compound  symmetry  theory  result
CrTiN2  R-3m, no. 166  r2SCAN meta-GGA  Im ε_inter at ħω = 0.5 eV 16; Im ε_inter at ħω = 0.75 eV 9.8; Im ε_inter at ħω = 1 eV 16; Im ε_inter at ħω = 1.25 eV 14; Im ε_inter at ħω = 1.5 eV 9.3; Im ε_inter at ħω = 2 eV 8.6
HfZrNi2Pd2In2  P-4m2, no. 115  r2SCAN meta-GGA  Im ε_inter at ħω = 3 eV 11; Im ε_inter at ħω = 5 eV 8.3